{"formula": "rhombohedral In2Se2Te", "sg": "R3m", "xc": "r2SCAN+rVV10", "net moment [μB per atom]": 0.00}
{"formula": "hexagonal lead telluride", "sg": "P6_3/mmc", "case": "temperature: 600, bands: hse06", "xc": "Boltzmann transport with scattering in proportion to the density of states (r2SCAN's bands fitted to HSE06's, with spin-orbit coupling)", "Seebeck coefficient without doping at 600 K, with scattering in proportion to the density of states [μV/K]": -11}
{"formula": "cubic NbRu2Ti", "sg": "Fm-3m", "xc": "PBEsol", "volume [Å³ per atom]": 14.8}
{"formula": "cubic Mo4Nb3Pd", "sg": "Im-3m", "case": "wavelength: 633, thickness: 10", "xc": "r2SCAN, for the best-conducting or the mean polarisation", "energy of the lowest plasmon for the best-conducting or the mean polarisation [eV]": 10.89}
{"formula": "Y2Os3Be", "sg": "R-3m", "xc": "r2SCAN, for the best-conducting or the mean polarisation", "energy of the lowest plasmon for the best-conducting or the mean polarisation [eV]": 16.53}
{"formula": "orthorhombic calcium bromide chloride", "sg": "Pca2_1", "xc": "a switching path (energies and Berry phases in r2SCAN+rVV10)", "ideal switching field [MV/cm]": 11.4}
{"formula": "cubic BaNb2O6Sr", "sg": "Fm-3m", "xc": "r2SCAN, for the best-conducting or the mean polarisation", "energy of the lowest plasmon for the best-conducting or the mean polarisation [eV]": 2.18}
{"formula": "monoclinic Cl6Na2Pt", "sg": "P2_1/c", "case": "element: Na", "xc": "a learned potential, harmonic, on a structure that the potential relaxed and DFT didn't", "lowest optical phonon at Γ (negative if imaginary) by a learned potential [cm⁻¹]": 36, "highest phonon at Γ without the LO shift by a learned potential [cm⁻¹]": 349, "lowest phonon among the waves that double the cell (negative if imaginary) by a learned potential [cm⁻¹]": 26, "most imaginary phonon (negative, or 0 if there is none) by a learned potential [cm⁻¹]": 0, "top of the phonon spectrum by a learned potential [cm⁻¹]": 360, "mean phonon frequency by a learned potential [cm⁻¹]": 176}
{"formula": "PtCuBe2", "sg": "P4/mmm", "xc": "isotropic Eliashberg theory in r2SCAN", "superconducting temperature by isotropic Eliashberg theory in r2SCAN [K]": 2.7}
{"formula": "LiPt2Ag2", "sg": "R-3m", "xc": "r2SCAN", "resistivity at 300 K of a square wire 8 nm wide in r2SCAN [μΩ cm]": 8.2}
{"formula": "rhombohedral ScTe2Tl", "sg": "R-3m", "case": "temperature: 600, bands: hse06, carriers: electrons, doping: 19", "xc": "perturbation theory (r2SCAN)", "electronic permittivity, as AMSET was given it": 11.0}
{"formula": "hexagonal Au3Hg2Sr", "sg": "P6/mmm", "xc": "r2SCAN", "volume [Å³ per atom]": 23.0}
{"formula": "monoclinic BrCdNO3", "sg": "Pc", "xc": "HSE06+D3", "calculated band gap [eV]": 4.48}
{"formula": "Hg2MoTe2O8", "sg": "C2/c", "xc": "HSE06", "calculated band gap [eV]": 4.04}
{"formula": "hexagonal Cd2La", "sg": "P6/mmm", "xc": "r2SCAN", "remark": "the magnetic order is undecided", "largest atomic moment [μB]": 0.12, "magnetisation [T]": 0.00, "size of the spin polarisation at Fermi level [%]": 0.0, "lead of parallel spins over the best other order [meV per magnetic atom]": -3}
{"formula": "rhombohedral indium monotelluride", "sg": "R-3m", "xc": "r2SCAN", "electron mass in the lightest direction [mₑ]": 0.15, "electron mass in the heaviest direction [mₑ]": 0.17, "density-of-states mass of the electrons [mₑ]": 0.16, "electrons' distance to the next band at their edge [eV]": 1.24, "electrons' least distance to the next band, among the states near their edge [eV]": 1.17, "hole mass in the lightest direction [mₑ]": 0.12, "observed": "InTe (tetragonal, I4/mcm): electron mass = 0.09 m_e, hole mass = 0.26 m_e"}